Calculated properties

Within LAK, bct Sn [I4/mmm, #139] (biaxially strained by +2.4% in the (110) plane, cell otherwise fixed) (remark: doubtful) is found to have an E$_{strain}$ of 6.887 meV/atom.
AgCu$_{11}$Al$_{4}$ [P$\bar{4}$m2, #115] (+0.5% biaxial strain parallel to (001)) was studied in DFT-PBE (remark: doubtful), where its E$_{strain}$ equals 0.381 meV/atom.
Within DFT-PBEsol, CoZrN2Cl [F222] (+2.4% biaxial strain in the (001) plane) (remark: doubtful) is found to have an E$_{strain}$ of 5.891 meV/atom.
Within DFT-PBEsol, ordered In$_{0.5}$Ga$_{0.5}$N [P3m1, #156] ([1$\bar{1}$00] axis strained by +1.5%, remaining dimensions unchanged) is found to have an E$_{strain}$ of 2.161 meV/atom and a σ$_{uniaxial}$ (tensile > 0) of 3.645 GPa.
rutile MgF$_{2}$ [P4$_{2}$/mnm, #136] (-0.5% biaxial strain parallel to (001)) was studied in DFT-PBEsol, where its E$_{strain}$ equals 0.505 meV/atom and its average in-plane stress (σ$_{xx}$ + σ$_{yy}$)/2 (tensile > 0) equals -0.958 GPa.
HfTi$_{2}$NiSi$_{4}$ [Pm, #6] (+1.5% biaxial strain parallel to (100)) was studied in PET-OMat-S (machine-learned potential), where its E$_{strain}$ equals 3.705 meV/atom and its average in-plane stress (σ$_{xx}$ + σ$_{yy}$)/2 (tensile > 0) equals 2.572 GPa.
Within SevenNet-0+D3(BJ) (machine-learned potential), HfPtS4 [P2/m] (+1.5% biaxial strain in the (100) plane) is found to have an E$_{strain}$ of 3.226 meV/atom and an average in-plane stress (σ$_{xx}$ + σ$_{yy}$)/2 (tensile > 0) of 1.821 GPa.
Within SevenNet-0 (machine-learned potential), a 2D sheet of ZrSeTe (in-plane strain: -3%, biaxial) is found to have an E$_{strain}$ of 10.70 meV/atom and a mean normal membrane stress (tension positive) of -1.365 N/m.
Within PET-OMAD-S (machine-learned potential), YSc$_{2}$In$_{3}$N$_{6}$ [C2/m, #12] (uniaxial strain ∥ [010]: +0.8%) is found to have an E$_{strain}$ of 0.687 meV/atom and a σ$_{uniaxial}$ (tensile > 0) of 2.082 GPa.
Within MACE-MPA-0+D3(BJ) (machine-learned potential), BaLaGaO$_{4}$ [I4mm, #107] ([001] axis strained by +3%, remaining dimensions unchanged) is found to have an E$_{strain}$ of 4.238 meV/atom and a σ$_{uniaxial}$ (tensile > 0) of 1.840 GPa.
Ba$_{2}$CuO$_{2}$Cl [R$\bar{3}$m, #166] (+2% biaxial strain parallel to (0001)) was studied in DFT-PBEsol, where its E$_{strain}$ equals 4.607 meV/atom and its average in-plane stress (σ$_{xx}$ + σ$_{yy}$)/2 (tensile > 0) equals 1.602 GPa.
WMo$_{6}$ [Fmmm, #69] (biaxially strained by -3% in the (010) plane, cell otherwise fixed) was studied in EAM (force field), where its E$_{strain}$ equals 60.56 meV/atom and its average in-plane stress (σ$_{xx}$ + σ$_{yy}$)/2 (tensile > 0) equals -22.10 GPa.